C9H20Cl4N4O2Si in P21 was studied in r2SCAN+rVV10, where its mean Bader basin volume (N) equals 11.8 Å³, its mean Bader basin volume (H) equals 6.0 Å³, its mean Bader basin volume (Si) equals 3.7 Å³, its mean Bader basin volume (C) equals 9.2 Å³, its mean Bader basin volume (O) equals 14.9 Å³ and its mean Bader basin volume (Cl) equals 31.1 Å³. Within r2SCAN+U, CuMg14CoO16 in Pmmm is found to have a mean Bader basin volume (Cu) of 8.8 Å³, a mean Bader basin volume (Mg) of 4.5 Å³, a mean Bader basin volume (Co) of 8.8 Å³ and a mean Bader basin volume (O) of 13.7 Å³.